Calculated properties

r2SCAN+rVV10 run on HfO2:Y (Pca2₁, 12.5% cation-site substitution, 3.12% of O sites vacant for charge balance), (001) film, εxx = εyy = 0%, single SQS cell (Hf28Y4O62) finished: volume per cation site = 33.87 Å³, mean polar displacement of the anions from their fluorite sites = 0.243 Å, mean in-plane stress (positive if tensile) = 0.0 GPa
transition-state theory on r2SCAN+rVV10 run on amorphous SiO2 functionalized with 4.1 Si-CH3 groups per square nanometer, MoOCl4 adsorbed, lateral cell area 1.45 nm², under 10 Pa of gas (remark: not checked against measurements; one patch of a glass that a learned potential made; the slab may have a lower form) finished: log10 of the equilibrium fractional coverage by the intact molecule, ignoring reactions (250 °C) = -8.1